Crystal	Symmetry	Functional	Result
Y2Cu2Sn	P4/mbm	r2SCAN	zz component of the Sn electric-field-gradient tensor in its principal axis system 6.38 ×10²¹ V/m²; asymmetry parameter of the electric field gradient at Sn 0.00
KLaSiO4	Pnma	r2SCAN	zz component of the K electric-field-gradient tensor in its principal axis system 1.53 ×10²¹ V/m²; asymmetry parameter of the electric field gradient at K 0.28; abs(CQ) for K 2.24 MHz; highest pure quadrupole resonance frequency of potassium 1.13 MHz; zz component of the La electric-field-gradient tensor in its principal axis system 16.0 ×10²¹ V/m²; asymmetry parameter of the electric field gradient at La 0.79
Ti2NbNi2Zn2	R-3m	r2SCAN	zz component of the Zn electric-field-gradient tensor in its principal axis system -4.77 ×10²¹ V/m²; asymmetry parameter of the electric field gradient at Zn 0.00; abs(CQ) for Zn 14.1 MHz; highest pure quadrupole resonance frequency of zinc 4.22 MHz
TbMnSi	Pnma	r2SCAN	zz component of the Mn electric-field-gradient tensor in its principal axis system 1.73 ×10²¹ V/m²; asymmetry parameter of the electric field gradient at Mn 0.97; abs(CQ) for Mn 13.8 MHz; highest pure quadrupole resonance frequency of manganese 3.67 MHz; zz component of the Si electric-field-gradient tensor in its principal axis system 1.94 ×10²¹ V/m²; asymmetry parameter of the electric field gradient at Si 0.28
Ag2AuSbS4	Pmn21	r2SCAN	zz component of the Ag electric-field-gradient tensor in its principal axis system -7.29 ×10²¹ V/m²; asymmetry parameter of the electric field gradient at Ag 0.78; zz component of the Sb electric-field-gradient tensor in its principal axis system -9.43 ×10²¹ V/m²; asymmetry parameter of the electric field gradient at Sb 0.80; abs(CQ) for Sb 124 MHz; highest pure quadrupole resonance frequency of antimony 33.9 MHz
SrPt2SnSi	P4/nmm	r2SCAN	zz component of the Sr electric-field-gradient tensor in its principal axis system 3.32 ×10²¹ V/m²; asymmetry parameter of the electric field gradient at Sr 0.00; abs(CQ) for Sr 24.5 MHz; highest pure quadrupole resonance frequency of strontium 4.08 MHz; zz component of the Sn electric-field-gradient tensor in its principal axis system -13.9 ×10²¹ V/m²; asymmetry parameter of the electric field gradient at Sn 0.00
KTlPdBr4	Pmmm	r²SCAN+rVV10	zz component of the Br electric-field-gradient tensor in its principal axis system 34.6 ×10²¹ V/m²; asymmetry parameter of the electric field gradient at Br 0.09; abs(CQ) for Br 258 MHz; highest pure quadrupole resonance frequency of bromine 129 MHz
MgTiCuIn	P4mm	r2SCAN	zz component of the Mg electric-field-gradient tensor in its principal axis system 0.01 ×10²¹ V/m²; zz component of the Ti electric-field-gradient tensor in its principal axis system 1.71 ×10²¹ V/m²; asymmetry parameter of the electric field gradient at Ti 0.00; abs(CQ) for Ti 10.2 MHz; highest pure quadrupole resonance frequency of titanium 2.19 MHz; zz component of the Cu electric-field-gradient tensor in its principal axis system 1.82 ×10²¹ V/m²
La2NiPt3As4	P-4m2	r2SCAN	zz component of the La electric-field-gradient tensor in its principal axis system 1.15 ×10²¹ V/m²; asymmetry parameter of the electric field gradient at La 0.12; abs(CQ) for La 5.73 MHz; highest pure quadrupole resonance frequency of lanthanum 1.23 MHz; zz component of the Ni electric-field-gradient tensor in its principal axis system 0.51 ×10²¹ V/m²; asymmetry parameter of the electric field gradient at Ni 0.00
Y4GaI5	C2/m	r²SCAN+rVV10	zz component of the Ga electric-field-gradient tensor in its principal axis system -1.10 ×10²¹ V/m²; asymmetry parameter of the electric field gradient at Ga 0.64; abs(CQ) for Ga 4.54 MHz; highest pure quadrupole resonance frequency of gallium 2.42 MHz
La2CoPdO6	P21/c	r²SCAN+U	zz component of the La electric-field-gradient tensor in its principal axis system -11.4 ×10²¹ V/m²; asymmetry parameter of the electric field gradient at La 0.42; abs(CQ) for La 57.0 MHz; highest pure quadrupole resonance frequency of lanthanum 12.0 MHz; zz component of the Co electric-field-gradient tensor in its principal axis system 8.70 ×10²¹ V/m²; asymmetry parameter of the electric field gradient at Co 0.26
Ho4Sb3	I-43d	r²SCAN+rVV10	zz component of the Sb electric-field-gradient tensor in its principal axis system 8.10 ×10²¹ V/m²; asymmetry parameter of the electric field gradient at Sb 0.00; abs(CQ) for Sb 106 MHz; highest pure quadrupole resonance frequency of antimony 31.9 MHz